1. monoclinic ThTe$_{2}$Se (P2$_{1}$/m): HSEsol atomic volume 33 Å^3/atom
2. TaNi4Si2 (P42/mnm): r²SCAN magnetic moment per atom 0.0 μB per atom
3. PbSn(BO3)2 (R-3): r²SCAN volumetric mass density 6.08 g/cm³, decomposition energy (negative if stable) -2 meV atom⁻¹, cohesion energy 5.70 eV/atom
4. monoclinic Li$_{3}$Fe$_{3}$Te$_{2}$O$_{12}$ (P2): r²SCAN largest atomic magnetic moment 3.87 μB, magnetisation μ$_{0M}$ 0.28 T, ferromagnetic stabilization energy relative to the lowest competing magnetic order -51 meV per magnetic atom
5. CsCl-type GdCd (Pm$\bar{3}$m): r²SCAN magnetic moment per atom 3.9 μB per atom
6. TaCo3Si2 (P6/mmm): GGA-PBE computed band gap E$_{g}$ 0.0 eV
7. triclinic Na$_{2}$Bi$_{2}$Fe$_{3}$F$_{17}$ (P$\bar{1}$): r2SCAN+rVV10 volumetric mass density 4.77 g/cm³, decomposition energy (negative if stable) 47 meV atom⁻¹, cohesion energy 4.23 eV/atom
8. Fe11Co3Pt2 (Pm-3m): r²SCAN largest atomic magnetic moment 3.10 μB, magnetisation μ$_{0M}$ 2.28 T, magnitude of the spin polarization at the Fermi level 1 %, ferromagnetic stabilization energy relative to the lowest competing magnetic order 180 meV per magnetic atom